Computed values

* low quartz (silicon(IV) oxide), Si_i, net spin 0 μB at charge +2 and 1 μB at charge +1, in a metastable form at charge +1: HSE06 (remark: one vibration describes it poorly; from an extrapolated curve; such barriers missed their lab check, and real ones can be far lower) classical capture barrier from the configuration-coordinate curves (electron capture at charge +2) 0.36 eV
* monoclinic hafnium(IV) oxide in P21/c, no. 14, H_i-Sc_Hf, net spin 1 μB at charge -1 and 0 μB at charge -2: HSE06 (remark: one charge is never the lowest (negative U); the pair isn't bound at some charges; one vibration describes it poorly; from an extrapolated curve; such barriers missed their lab check, and real ones can be far lower) classical capture barrier from the configuration-coordinate curves (electron capture at charge -1) 0.24 eV, Marcus capture barrier (electron capture at charge -1) 0.00 eV
* wurtzite GaN in P63mc, Mn on Ga's site next to a vacancy of Ga, net spin 2 μB at charge -1 and 3 μB at charge -2: HISS (remark: the spin is unsure; may be a broken-symmetry spin state; from an extrapolated curve; such barriers missed their lab check, and real ones can be far lower) classical capture barrier from the configuration-coordinate curves (electron capture at charge -1) 0.37 eV, classical capture barrier from the configuration-coordinate curves (hole capture at charge -2) 1.00 eV
* 4H-carborundum, O_C, on the hexagonal site of C, net spin 0 μB at charge +2 and 1 μB at charge +1: DD-r2SCAN (remark: such barriers missed their lab check, and real ones can be far lower) classical capture barrier from the configuration-coordinate curves (hole capture at charge +1) 1.98 eV, Marcus capture barrier (hole capture at charge +1) 0.93 eV
* alpha-Al2O3 in R-3c, interstitial Ru, net spin 2 μB at charge +4 and 1 μB at charge +3: r²SCAN (remark: the same atoms are lower as another defect; it has rearranged away from the named sites; an unsure charge correction; such barriers missed their lab check, and real ones can be far lower) classical capture barrier from the configuration-coordinate curves (hole capture at charge +3) 0.07 eV, Marcus capture barrier (hole capture at charge +3) 0.07 eV
* zinc-blende Si0.5Ge0.5, Zn_i, an ordered alloy, net spin 0 μB at charge +2 and 1 μB at charge +1: r²SCAN (remark: one charge would lose its carrier to a band; such barriers missed their lab check, and real ones can be far lower) classical capture barrier from the configuration-coordinate curves (hole capture at charge +1) 0.32 eV, Marcus capture barrier (hole capture at charge +1) 0.28 eV
* β-trisilicon tetranitride in P63/m, no. 176, V_N-Si_N, on the N site with 3 Si neighbours at a mean 1.74 Å and the N site with 3 Si neighbours at a mean 1.74 Å, net spin 0 μB at charge 0 and 1 μB at charge -1, in a metastable form at charge 0: HSE06 (remark: one charge is never the lowest (negative U); from an extrapolated curve; such barriers missed their lab check, and real ones can be far lower) classical capture barrier from the configuration-coordinate curves (hole capture at charge -1) 2.12 eV
* ordered Hf0.5Zr0.5O2 in Pc, no. 7, W_Hf, net spin 3 μB at charge -1 and 2 μB at charge -2: HSE06 (remark: one charge is never the lowest (negative U); from an extrapolated curve; such barriers missed their lab check, and real ones can be far lower) classical capture barrier from the configuration-coordinate curves (electron capture at charge -1) 0.06 eV, Marcus capture barrier (electron capture at charge -1) 0.07 eV
* CuAu-I ordered In0.5Ga0.5As in P-4m2, no. 115, Ga_As, net spin 0 μB at charge 0 and 1 μB at charge -1: HSE06 (remark: such barriers missed their lab check, and real ones can be far lower) classical capture barrier from the configuration-coordinate curves (electron capture at charge 0) 0.05 eV, Marcus capture barrier (electron capture at charge 0) 0.05 eV, Marcus capture barrier (hole capture at charge -1) 0.14 eV
* elemental silicon, Zn_Si-Bi_Si, net spin 1 μB at charge 0 and 0 μB at charge -1: HISS (remark: the carrier changes its orbital on the way; from an extrapolated curve; such barriers missed their lab check, and real ones can be far lower) classical capture barrier from the configuration-coordinate curves (electron capture at charge 0) 0.74 eV
* indium monophosphide, Ga_P, net spin 3 μB at charge +1 and 2 μB at charge 0: HISS (remark: the same atoms are lower as another defect; the spin is unsure; from an extrapolated curve; such barriers missed their lab check, and real ones can be far lower) classical capture barrier from the configuration-coordinate curves (electron capture at charge +1) 0.35 eV
* wurtzite AlN in P63mc, Ru on Al's site, net spin 1 μB at charge +2 and 0 μB at charge +1: HSE06 (remark: from an extrapolated curve; such barriers missed their lab check, and real ones can be far lower) classical capture barrier from the configuration-coordinate curves (hole capture at charge +1) 0.03 eV